crystal; case; functional; remark; result
PF adsorbed on Co(0001); -; r2SCAN+rVV10//rev-vdW-DF2; the same calculation in rev-vdW-DF2 missed its lab check; formation energy (gas-phase references: HF, PH₃, H₂) -1.63 eV
SiI₂CH₃(ads) → CH₃(ads) + SiI₂(ads) on Si-terminated t-WSi₂(112); -; harmonic transition-state theory on RPBE//rev-vdW-DF2; "a pose with a barely broken bond is lower; only an estimate, as no saddle converged"; log10 of the site-normalized backward rate constant in s⁻¹ at unit coverages, 300 °C -0.2
amorphous In2O3; "In atom (bonded to 5 O; 3.60 Å from the defect) at interstitial H (charge +1; as a hydroxyl; nearest metals In at 2.6 Å, In at 2.8 Å, In at 2.9 Å, In at 3.2 Å and In at 3.3 Å)"; DFT-r2SCAN; "not checked against measurements; a learned potential made the glass; without the cell's charged background, about 0.2 eV higher per unit of positive charge; with the core hole its sign may differ"; "In 1s binding energy shift in the initial-state approximation, relative to the In mean in the pristine film 0.28 eV; defect-induced initial-state shift in the In 1s binding energy of the same atom 0.01 eV"
isolated neutral Fe–I atom pair; lowest-energy state found, zero impact parameter, as a function of c.m. collision energy; scalar-relativistic CCSD(T); "not checked against measurements; less sure, as one determinant describes the pair poorly"; internuclear separation at closest approach for E = 100 eV 1.114 Å